We ran DFT (PBEsol) on ZrTiN2 in P4/mmm and found that its formation energy is -2.1 eV atom⁻¹.
We ran rVV10 on a nanosheet of TiVP2Te6 in C2, #5 (layer number N = 1) and found that its formation energy is 0.0 eV atom⁻¹.
When CdHg3STe3 in Pmm2 is calculated with DFT (PBE), the formation energy is -0.2 eV atom⁻¹.
We ran DFT (r2SCAN) on WMo2Si6 in C222, #21 and found that its formation energy is -0.4 eV atom⁻¹.
We ran PET-OMat-S (machine-learned potential) on Al6CoNi2 in P-31m, #162 and found that its formation energy is -0.3 eV atom⁻¹.
We ran DFT (PBE) on Ga5Sb2P2As in P1 and found that its formation energy is -0.3 eV atom⁻¹.
We ran DFT (PBEsol) on Ti2Nb2CN3 in I4/mmm and found that its formation energy is -1.4 eV atom⁻¹.
We ran TPSS on ReMo2O9 in P-3m1 (remark: doubtful: it includes the strain energy of another functional's geometry) and found that its formation energy is -1.7 eV atom⁻¹.